Computed values

Within PBEsol, the (110) surface of chalcopyrite MgSiAs2 [I-42d] (8.4 Å film) is found to have a mean NN distance of 2.387 Å, a vertical distance between the film's topmost and bottommost nuclei of 7.177 Å and a smallest interatomic separation of 2.243 Å. A freestanding sheet of As1 F1 Mo1 [R3m, #160] (1-layer slab) was studied in r2SCAN (remark: doubtful), where its E_vac − E_CBM equals 4.61 eV.